First-principles data

Bis(acetylacetonato)dicarbonylruthenium adsorbed on a full inhibitor layer of aniline (bound by aniline → C6H6N* + ½ H2; 4.5 per nm²), less one molecule per cell, on pristine TiN(100) (in-plane cell area 1.78 nm²) was studied in r2SCAN+rVV10, where its shortest distance from the molecule's O to an inhibitor's H equals 2.28 Å, its height of the precursor's Ru relative to the undisturbed layer's topmost non-H atom equals 1.8 Å and its net Bader charge on the adsorbed molecule equals -0.05 e. Within r2SCAN+rVV10, RuO4 adsorbed on a full inhibitor layer of butanoic acid (bound by nPrCOOH → C4H7O2* + ½ H2; 6.3 per nm²), less one molecule per cell, on bare Ru(0001) (1.57 nm² cell) (remark: it binds more strongly between the inhibitors; the adsorbed precursor is ionized, so this holds only at about one per cell) is found to have a shortest distance from the molecule's O to an inhibitor's H of 2.35 Å, a height of the precursor's Ru relative to the undisturbed layer's topmost non-H atom of 1.0 Å and a net Bader charge on the adsorbed molecule of -0.58 e.